DFT results

Compound  System  Functional  Remark  Electric quadrupole interaction constant C_Q(⁶⁷Zn) [MHz]
a-InGaZnO4 cooled at a rate of 270 × 10¹² K/s  Zn atom (bonded to 4 O at 1.93 to 2.12 Å), non-defective cell, melt-quench realization 1  HSE06 on r2SCAN geometries  such values missed their lab check; a learned potential made the glass  21.8